Crystal, Space group, System, Method, Remark, Result
CdBr2, -, "gold on the cadmium site in a sheet, 1/12 substitution", DFT (PBE), -, net spin magnetic moment per cell 1 μ_B; maximum site-projected spin moment 0.373 μ_B
ZrCaS3, Pnma, "phosphorus on the sulfur site (next to 2 Zr), 1/24 substitution", DFT (PBEsol), "doubtful: the moment doesn't fit the electron count, so bands are partly filled on this k-mesh", net spin magnetic moment per cell 0.778 μ_B; maximum site-projected spin moment 0.235 μ_B
zinc-blende SiGe, F-43m, "neutral germanium vacancy, supercell of 54 atoms", DFT-LDA, doubtful, net spin magnetic moment per cell 0.249 μ_B; maximum site-projected spin moment 0.041 μ_B
NbTaLi2O6, R3, "titanium on the tantalum site, 1/4 substitution", DFT-LDA, -, net spin magnetic moment per cell 0.999 μ_B; maximum site-projected spin moment 0.133 μ_B
beta-Sn3N4, -, "carbon on the nitrogen site (site 2 of 2), 1/16 substitution", r2SCAN meta-GGA, -, net spin magnetic moment per cell 1 μ_B; maximum site-projected spin moment 0.541 μ_B
TiSSe, -, "Fe substituting for Ti in a sheet, 14.3% Fe", DFT-LDA, -, net spin magnetic moment per cell 2 μ_B; maximum site-projected spin moment 1.367 μ_B
AlGa3As4, P1, "neutral interstitial arsenic, supercell of 32 atoms", DFT (PBE), -, net spin magnetic moment per cell 0.911 μ_B; maximum site-projected spin moment 0.127 μ_B
MoW3S2Se6, Pm, "bismuth on the selenium site (site 5 of 6), 1/12 substitution", PBE+D3(BJ), "doubtful: the moment doesn't fit the electron count, so bands are partly filled on this k-mesh", net spin magnetic moment per cell 0.750 μ_B; maximum site-projected spin moment 0.106 μ_B
PbCa2O4, Pbam, "neutral calcium vacancy, supercell of 28 atoms", PBEsol+U+D3, -, net spin magnetic moment per cell 1.998 μ_B; maximum site-projected spin moment 0.494 μ_B
Y2O3, P6/mmm, "neutral oxygen vacancy, supercell of 30 atoms", DFT-LDA, "doubtful: the moment doesn't fit the electron count, so bands are partly filled on this k-mesh", net spin magnetic moment per cell 0.538 μ_B; maximum site-projected spin moment 0.152 μ_B
BiNaF2Br2, P4mm, "neutral sodium vacancy, biaxial ε∥ = +2% on (001), 24 atoms/cell", DFT (PBE), doubtful, net spin magnetic moment per cell 1 μ_B
GeCr2SiTe6, R3, "neutral chromium vacancy (site 2 of 2), supercell of 30 atoms", rVV10, "doubtful: the moment doesn't fit the electron count, so bands are partly filled on this k-mesh", net spin magnetic moment per cell 12.88 μ_B; maximum site-projected spin moment 2.995 μ_B